First-principles data

## Ca2RhPt3 in No. 166
HSE06 results
enthalpy of formation: -0.91 eV per atom

## Pt2CuAl in No. 123
PBEsol results
enthalpy of formation: -0.72 eV per atom

## Mg4NbS5 in I4/m
r2SCAN results
enthalpy of formation: -1.37 eV per atom

## ordered Ba0.5Ca0.5S in No. 166
r2SCAN results
enthalpy of formation: -2.41 eV per atom

## NaLiSO4 in I-4
RPA@r2SCAN results
enthalpy of formation: -2.02 eV per atom

## In4Al2PSb5 in No. 156
LDA results
enthalpy of formation: -0.10 eV per atom

## inverse Heusler Fe2CoSi
RPA@PBEsol results
remark: doubtful: it includes the strain energy of another functional's geometry
enthalpy of formation: -0.30 eV per atom

## Mg6SeSTe4 in No. 12
r2SCAN+rVV10 results
enthalpy of formation: -1.15 eV per atom